[r2SCAN+rVV10] rhombohedral CO2 (carbon dioxide) (R-3m, no. 166): crystal density = 1.80 g cm⁻³, energy relative to competing phases = 14 meV per atom, cohesive energy per atom = 5.84 eV per atom [measured: CO2 (solid, Pa-3): density = 1.594 g/cm³ (173 K)]
[r2SCAN+rVV10] tetragonal rubidium indium bismuth antimonide (Rb3In3BiSb2) (P4/nmm, no. 129): E_f = -0.42 eV per atom
[r2SCAN meta-GGA] sigma-Ta11Al4: net spin moment = 0.00 Bohr magnetons per atom
[r2SCAN meta-GGA] tetragonal bismuth tantalum niobium oxide (Bi4Ta6Nb12O13) (P4mm, no. 99): largest atomic magnetic moment = 0.33 Bohr magnetons, saturation magnetisation μ_0M_s = 0.01 T, spin polarization ratio at the Fermi energy (absolute value) = 0.00 %, lowest energy among non-FM spin configurations, referenced to FM = -5 meV per magnetic atom
[r2SCAN meta-GGA] monoclinic cesium rubidium hafnium oxide (CsRbHf6O13) (Cm, no. 8): net spin moment = 0.00 Bohr magnetons per atom
[r2SCAN+rVV10] tetragonal Ag1 Ge1 In1 Se4 (I-4, no. 82): crystal density = 5.59 g cm⁻³, energy relative to competing phases = -16 meV per atom, cohesive energy per atom = 3.39 eV per atom
[HSE06 hybrid DFT] Cu2HgTiTe4 (P-42m): calculated energy gap = 1.55 eV
[r2SCAN+rVV10] tetragonal Ga4 Ge1 Sn1 Te2 (I-42m, no. 121): atomic volume = 27.8 A^3/atom